Calculated properties

formula, system, method, remark, initial-state In 1s binding-energy shift (relative to its element's mean in the defect-free film) [eV]
amorphous indium gallium zinc oxide with an atomic ratio of In:Ga:Zn = 10:1:1, "In atom (neighbours O at 2.08, 2.12, 2.15, 2.18 and 2.33 Å; nearest metal Zn at 3.05 Å), pristine structure from quench run 1", r²SCAN, not checked against measurements; a learned potential made the glass, 0.33